DFT results

HgBO2 (C2) was studied in HSE06, where its magnetic moment per atom equals 0.00 μB/atom.